DFT results

At the MACE-MPA-0 (machine-learned potential) level, a neutral barium self-interstitial in Ba4 C2 Cu1 Na1 O10 [I-42m, No. 121] (relative to the pure elements, supercell of 36 atoms) shows a formation energy E_f of 2.5 eV.